Calculated properties

| Crystal | Symmetry | Method | Net moment [μB/atom] |
|---|---|---|---|
| purple plague (AuAl2) | Fm-3m | revTPSS | 0.00 |
| LiZnGaAs2 | P-4m2, #115 | r²SCAN | 0.00 |
| NbNi2Cu | I4/mmm, #139 | r²SCAN | 0.00 |
| Na4CuCl5 | P21/m, #11 | r2SCANh | 0.00 |